DFT results

[DFT-PBEsol] InRuLi2 in F-43m: bulk modulus = 82 GPa
[PET-MAD-S 1.6 (machine-learned potential)] Na3F2Cl in P-3m1: bulk modulus = 41 GPa